Calculated properties

Within r²SCAN, C49 HfSi2 (Cmcm) (face: (0 1 0), rich: Si) is found to have a (010) surface energy γ for the lowest-energy termination at the silicon-rich limit of 1.74 J/m2. zirconium silicide (ZrSi₂) (Cmcm) (face: (0 1 0), rich: Si) was studied in r²SCAN, where its (010) surface energy γ for the lowest-energy termination at the silicon-rich limit equals 1.62 J/m2 and its WF of the (010) termination with the lowest surface energy at the Si-rich chemical potential limit equals 4.40 eV.